Crystal & Space group & Functional & Remark & Nb2CuAl3–Mo2CuAl3 mixing energy (P63/mmc endmembers as reference) [meV per atom] \\
\hline
NbMoCuAl3 & P6_3mc, No. 186 & DFT (LDA) & doubtful: it includes the strain energy of another functional's geometry & -17.32 \\